Computed values

* ordered Ge2Sn0.5Si0.5N4 (space group Pm): PBEsol bulk modulus K 178 GPa
* MgBe3O4 (space group Cm): MACE-MPA-0 (machine-learned potential) bulk modulus K 172 GPa
* AlIn (space group P4/mmm): LDA bulk modulus K 57 GPa
* Ta4Nb4C7P (space group Imm2): PET-OMat-S (machine-learned potential) bulk modulus K 243 GPa
* BaSrBi (space group Imm2): PBE bulk modulus K 23 GPa
* ordered Cd0.75Hg0.25Te0.5S0.5 (space group Cm): SevenNet-l3i5 (machine-learned potential) bulk modulus K 40 GPa
* ordered HfGe0.5Si0.5O4 (space group C2/m): MACE-MPA-0 (machine-learned potential) bulk modulus K 213 GPa
* ordered Ge1.5Si3.5C (space group Cm): GFN1-xTB (tight binding) bulk modulus K 101 GPa
* AgTePS (space group Cc): PET-OMAD-S (machine-learned potential) bulk modulus K 24 GPa
* ordered Cd0.4Zn0.6Se0.8Te0.2 (space group Imm2): PET-MAD-S 1.6 (machine-learned potential) bulk modulus K 52 GPa
* ordered Sr0.5Ca0.5 (space group Pm-3m): PBEsol bulk modulus K 15 GPa
* ordered CaMg0.5Cd0.5NI (space group Cmm2): PET-OMat-S (machine-learned potential) bulk modulus K 39 GPa
* ordered CuIn0.5Al0.5O2 (space group C2/m): PBEsol bulk modulus K 161 GPa
* Ge3STe2 (space group Cm): PBEsol bulk modulus K 46 GPa
* Se (space group P3121): PBE+D3(BJ) bulk modulus K 27 GPa; vs measured: bulk modulus = 8.3 GPa (298 K)
* Zr2TiPdSi4 (space group Pm): SevenNet-0 (machine-learned potential) (remark: doubtful: it relaxed to a cell whose proportions differ from the given one's by over 8%) bulk modulus K 128 GPa